According to PBEsol+DMFT, Fe3Co4Si (#139) has a calculated energy band gap of 0.0 eV.